When ordered Si1.5Ge0.5C (#156) is calculated with DFT (PBE), the formation energy is 0.20 eV per atom. When HfTaW4 (#216) is calculated with DFT (PBE), the formation energy is -0.07 eV per atom. When CGeSi2 (#160) (+3% biaxial strain parallel to (0001)) is calculated with GFN1-xTB (tight binding), the density of states within about 0.2 eV of the Fermi level is 0.114 states/eV per atom, the energy relative to the unstrained cell is 17.05 meV/atom and the mean in-plane stress, positive in tension is 4.874 GPa. When Br2CdCl2Hg (#11) (uniaxially strained by -0.8% along [010]) is calculated with PBE+D3(BJ), the longest distance from Cd to its first shell of neighbours is 2.787 Å and the mean transverse strain is 0.277 %. When GeO8Si2Sn (#143) (at p = 6 GPa) is calculated with HSE06@PBE, the theoretical band gap is 4.93 eV. We ran r2SCAN+rVV10 on NZr (#216) and found that its density of states within about 0.2 eV of the Fermi level is 0.323 states/eV per atom and its mean Fermi velocity is 7.078 10⁵ m/s. We ran r2SCAN meta-GGA on TiAu2 (I4/mmm) and found that its density of states within about 0.2 eV of the Fermi level is 0.443 states/eV per atom, its mean Fermi velocity is 3.213 10⁵ m/s, its spin polarisation near the Fermi level is 45.61 % and its largest spin moment on one atom is 0.358 μB. We ran DFT (PBE) on CuFeO3Sr (#10) and found that its density of states within about 0.4 eV of the Fermi level is 0.256 states/eV per atom, its spin polarisation near the Fermi level is -79.58 % and its largest spin moment on one atom is 2.823 μB. When CdP4STi4 (#139) is calculated with DFT (PBEsol), the volume is 18.5 Å³ per atom. When GdCo8Zn3 (R3m) is calculated with PBE+U, the magnetic moment is 0.36 μB per atom. When ordered Na0.5Li0.5Au (#123) (at p = 2 GPa) is calculated with DFT (PBE), the volume is 17.1 Å³ per atom. When B5N6Sc (#38) is calculated with PBE+D3(BJ), the theoretical band gap is 1.03 eV.